At the r²SCAN+rVV10 level, a surface Hf atom (bonded to 6 O, and to O of the adsorbate; 1.3 Å below the adsorbate-free surface's top heavy atom) beside intact adsorbed AlMe2(OiPr) on bare, unpassivated (-111) surface of the monoclinic polymorph of HfO2 (coverage 0.76 per nm²) shows a min. Hf-O bond distance of 2.09 Å, a longest Hf–O bond length of 2.24 Å and an interatomic distance of the Hf-O bond (substrate to adsorbate) of 2.18 Å.